| Formula | Case | Functional | Remark | Thermochemical onset at 0 K [eV] |
|---|---|---|---|---|
| the gas-phase dissociative ionization e⁻ + MoOClI → MoClI + O⁺ + 2 e⁻ | - | PBE0-D3(BJ)//ωB97X-D3(BJ) | not checked against measurements | 20.23 |
| gas-phase dissociative ionization e⁻ + Mo(cod)(CO)2 → Mo(cod)(CO)⁺ + CO + 2 e⁻ | cod: 1,5-cyclooctadiene | PBE0-D3(BJ)//ωB97X-D3(BJ) | not checked against measurements | 7.83 |
| the gas-phase ion-pair formation e⁻ + IrCl2Br → IrClBr⁺ + Cl⁻ + e⁻ | - | r2SCAN-D4//ωB97X-D3(BJ) | not checked against measurements; a ground state's spin is unsure | 8.75 |
| the gas-phase dissociative ionization e⁻ + SiF3(SMe) → SiF2(SMe)⁺ + F + 2 e⁻ | - | CCSD(T)//ωB97X-D3(BJ) | not checked against measurements | 14.44 |